Compound & Case & Theory & Remark & Result \\
\hline
a-InGaZnO$_4$ (cooling rate 3 K/ps) & Zn atom (bonded to 4 O; 2.90 Å from the defect) at interstitial H (charge +1; as a hydroxyl; nearest metals Zn at 2.4 Å, In at 2.7 Å, Zn at 2.9 Å, Ga at 3.0 Å and Zn at 3.0 Å) & HSE06 on r²SCAN geometries & such values missed their lab check; a learned potential made the glass; includes a lasting rearrangement of the glass & nuclear quadrupole coupling constant C_Q of ⁶⁷Zn 16.0 MHz \\
amorphous indium gallium zinc oxide with an atomic ratio of In:Ga:Zn = 1:3:6 & Zn atom (bonded to 4 O; 2.41 Å from the defect) at an O vacancy holding two H (charge +2; as one H on metal and a hydroxyl; the missing O was bonded to 1 In, 1 Ga and 1 Zn; nearest metals Ga at 2.1 Å, Zn at 2.5 Å, In at 2.7 Å, Zn at 3.3 Å and Ga at 3.5 Å) & HSE06 on r²SCAN geometries & such values missed their lab check; a learned potential made the glass; the sign means little, as η is near 1 & nuclear quadrupole coupling constant C_Q of ⁶⁷Zn 20.1 MHz \\
amorphous In-Ga-Zn oxide (In:Ga:Zn = 5:1:6) & Zn atom (with a share of the trapped electrons; neighbours O at 1.96, 1.98 and 2.01 Å; nearest metal Zn at 2.39 Å; 6.14 Å from the defect) at interstitial H (charge -1; as a hydroxyl; nearest metals Zn at 2.3 Å, Zn at 2.4 Å, Zn at 2.8 Å, Zn at 2.8 Å and In at 2.8 Å) & HSE06 on r²SCAN geometries & such values missed their lab check; a learned potential made the glass; it may ionize in a larger cell; metals trap two of the electrons, and in HSE06 such forms are almost never as stable as charge +1; includes a lasting rearrangement of the glass & nuclear quadrupole coupling constant C_Q of ⁶⁷Zn 11.5 MHz; quadrupolar asymmetry 0.54 \\
amorphous In-Zn-O with In:Zn = 1:3 & Zn atom (bonded to 4 O; 3.69 Å from the defect) at an O vacancy holding one H (charge +1; as H on metal; the missing O was bonded to 1 In and 3 Zn; nearest metals In at 1.9 Å, Zn at 2.0 Å, Zn at 2.0 Å, Zn at 2.3 Å and Zn at 3.4 Å) & HSE06 on r²SCAN geometries & such values missed their lab check; a learned potential made the glass; includes a lasting rearrangement of the glass & nuclear quadrupole coupling constant C_Q of ⁶⁷Zn 30.3 MHz \\
amorphous Ga-Zn-O with Ga:Zn = 1:2 & Zn atom (bonded to 4 O; 3.71 Å from the defect) at interstitial H (charge -1; as a hydroxyl; nearest metals Zn at 2.3 Å, Zn at 2.4 Å, Ga at 2.6 Å, Ga at 2.6 Å and Ga at 2.9 Å) & r²SCAN & such values missed their lab check; a learned potential made the glass; metals trap two of the electrons, and in HSE06 such forms are almost never as stable as charge +1 & nuclear quadrupole coupling constant C_Q of ⁶⁷Zn -17.5 MHz; quadrupolar asymmetry 0.80 \\
amorphous indium gallium zinc oxide with an atomic ratio of In:Ga:Zn = 2:1:1 & Zn atom (bonded to 4 O; 2.71 Å from the defect) at interstitial H (charge -1; as H on metal; nearest metals In at 1.8 Å, Ga at 2.6 Å, Zn at 2.7 Å, Zn at 2.7 Å and In at 2.7 Å) & LAK on r²SCAN geometries & such values missed their lab check; a learned potential made the glass; usually not the lowest form at this charge; includes a lasting rearrangement of the glass & nuclear quadrupole coupling constant C_Q of ⁶⁷Zn 18.3 MHz \\
amorphous In-Zn oxide (In:Zn = 5:1) & Zn atom (bonded to 5 O at 1.99 to 2.25 Å), defect-free, quenched sample 2 & r²SCAN & such values missed their lab check; a learned potential made the glass & nuclear quadrupole coupling constant C_Q of ⁶⁷Zn 21.4 MHz; quadrupolar asymmetry 0.79 \\
amorphous indium gallium zinc oxide with an atomic ratio of In:Ga:Zn = 1:1:4 & Zn atom (bonded to 4 O; 3.81 Å from the defect) at an O vacancy holding two H (charge 0; as two H on metals; the missing O was bonded to 1 Ga and 2 Zn; nearest metals Zn at 1.8 Å, Zn at 1.9 Å, Ga at 2.4 Å, Zn at 3.3 Å and Ga at 3.3 Å) & r²SCAN & such values missed their lab check; a learned potential made the glass & nuclear quadrupole coupling constant C_Q of ⁶⁷Zn 14.7 MHz; quadrupolar asymmetry 0.46 \\
amorphous In-Ga-Zn oxide (In:Ga:Zn = 3:1:1) & Zn atom (bonded to 4 O at 1.92 to 2.10 Å), defect-free, quenched sample 1 & HSE06 on r²SCAN geometries & such values missed their lab check; a learned potential made the glass & nuclear quadrupole coupling constant C_Q of ⁶⁷Zn 29.8 MHz \\
amorphous indium gallium zinc oxide with an atomic ratio of In:Ga:Zn = 2:1:2 & Zn atom (with a share of the trapped electrons; neighbours O at 1.92, 1.98 and 2.07 Å; nearest metal In at 2.62 Å; 4.04 Å from the defect) at interstitial H (charge -1; as a hydroxyl; nearest metals Zn at 2.4 Å, Zn at 2.4 Å, Zn at 2.6 Å, In at 2.9 Å and In at 3.0 Å) & HSE06 on r²SCAN geometries & such values missed their lab check; a learned potential made the glass; it may ionize in a larger cell; metals trap two of the electrons, and in HSE06 such forms are almost never as stable as charge +1; includes a lasting rearrangement of the glass & nuclear quadrupole coupling constant C_Q of ⁶⁷Zn 16.9 MHz; quadrupolar asymmetry 0.41 \\
amorphous indium gallium zinc oxide with an atomic ratio of In:Ga:Zn = 1:1:2 & Zn atom (bonded to 4 O; 3.56 Å from the defect) at an O vacancy holding one H (charge +1; as H on metal; the missing O was bonded to 1 In, 1 Ga and 2 Zn; nearest metals Zn at 2.0 Å, Zn at 2.0 Å, In at 2.2 Å, Ga at 2.5 Å and Zn at 3.4 Å) & HSE06 on r²SCAN geometries & such values missed their lab check; a learned potential made the glass & nuclear quadrupole coupling constant C_Q of ⁶⁷Zn 13.9 MHz \\
amorphous indium gallium zinc oxide with an atomic ratio of In:Ga:Zn = 2:3:1 & Zn atom (bonded to 6 O at 2.00 to 2.46 Å), defect-free, melt-quenched sample 1 & LAK on r²SCAN geometries & such values missed their lab check; a learned potential made the glass & nuclear quadrupole coupling constant C_Q of ⁶⁷Zn 22.5 MHz \\